hexagonal Ga3Ti2Hf3 in P63/mcm, no. 193, +0.8% equibiaxial strain in (0001)
functional: PET-OMat-S (machine-learned potential)
volume: 18.5 Å³/atom

rhombohedral VTi2Zr2N5 in R-3m, no. 166, (0001)-plane biaxial strain: +1.6%, cell clamped out of plane
functional: DFT-LDA
density of states within about 0.2 eV of the Fermi level: 0.502 states/eV per atom